First-principles data

According to DFT (PBEsol), a sheet of stannous sulfide (remark: doubtful) has an ionisation energy of 4.46 eV.
According to DFT (PBE), a sheet of MoSSe (uniaxial strain of +3.6% parallel to the shortest primitive vector) (remark: doubtful) has an ionisation energy of 5.20 eV.